First-principles data

| crystal | space group | case | method | remark | average volume per atom [Å³ per atom] |
|---|---|---|---|---|---|
| CoAgCuAl | No. 119 | (001) biaxial strain, ε = +2% | GGA-PBEsol | - | 13.1 |
| TaNbN2 | No. 44 | - | SevenNet-0+D3(BJ) (machine-learned potential) | - | 10.8 |
| Al3P2As | No. 156 | (0001) biaxial strain, ε = +2.4% | GFN1-xTB (tight binding) | - | 22.2 |
| TaNbO5 | P1 | P1 order with 67% unlike pairs | optB88-vdW | doubtful: the cells may differ in a second way, such as a distortion that only some of them made, so their differences needn't come from the stated change | 14.1 |
| Si4C | C2/m | at 9 GPa | GFN1-xTB (tight binding) | - | 16.3 |
| In3Al3PAs5 | P3m1 | +3% biaxial strain in the (0001) plane | LDA | - | 25.5 |
| Ti3AlC2 (titanium aluminium carbide 312) | No. 194 | (0001) biaxial strain, ε = -1% | r²SCAN | - | 12.5 |
| Sn3Si5 | No. 160 | - | PET-MAD-S 1.6 (machine-learned potential) | - | 25.4 |